Simulation summary

gaseous Mg(NH2)(NEtMe), name: amido(ethylmethylamido)magnesium
functional: G0W0@ωB97X-D3(BJ)//ωB97X-D3(BJ)
remark: not checked against measurements
ionization energy of occupied level 14, counted from the highest, degenerate levels grouped: 24.0 eV
ionization energy of occupied level 15, counted from the highest, degenerate levels grouped: 24.9 eV
ionization energy of occupied level 16, counted from the highest, degenerate levels grouped: 26.7 eV